At the r²SCAN level, a Ga atom (bonded to 4 O at 1.80 to 1.92 Å) in non-crystalline InGaZnO₄ formed by cooling at 270 kelvin per picosecond (melt-quench model no. 3, without defects) (remark: such values missed their lab check; a learned potential made the glass) shows a ⁷¹Ga quadrupole coupling C_Q (eQV_zz/h) of 19.7 MHz and a quadrupolar asymmetry parameter η_Q of 0.77.